Simulation summary

Crystal  Space group  System  Theory  Remark  Result
Ni₅GaP  P4/mmm, tetragonal  +1.6% equibiaxial strain in (100), other strain components zero  GGA-PBEsol  -  average DOS within approximately ±0.2 eV of the Fermi level 0.192 states/eV per atom; total energy per atom referenced to zero strain 8.066 meV atom⁻¹; direction-averaged in-plane stress σ_ip (positive for tension) 6.917 GPa
Hf₃Zr₃CoBi₂  P6̄2m, hexagonal  biaxial ε_∥ = +1%, (0001) plane  PET-MAD-S 1.6 (machine-learned potential)  -  volume 22 A^3/atom
ZrTa₃Pt₂Ge₄  Cm, monoclinic  uniaxially strained by +1% along [001]  HSE  -  calculated band gap 0.0 eV
MnFe₂Pd₂Ni₇  Pmm2, orthorhombic  -  r²SCAN  -  average DOS within approximately ±0.4 eV of the Fermi level 0.567 states/eV per atom; spin polarization near the Fermi level -50.14 %; maximum atom-resolved spin moment 3.712 μ_B
Na3NiO2  P42/mnm  no spin  WC  doubtful: it includes the strain energy of another functional's geometry  energy with respect to the ferromagnetically initialized state 199.0 meV per Ni atom
ZrTiSe₄  P2/m, monoclinic  -  SCAN  doubtful: the gap is so narrow that the bands may be crossed or inverted  calculated E_g^dir 0.269 eV
In2AgAu3Sn3  P3m1  -  HSE  -  volume 24 A^3/atom
In3Al4P4As3  R3m  at 6 GPa  PET-MAD-S 1.6 (machine-learned potential)  -  volume 22 A^3/atom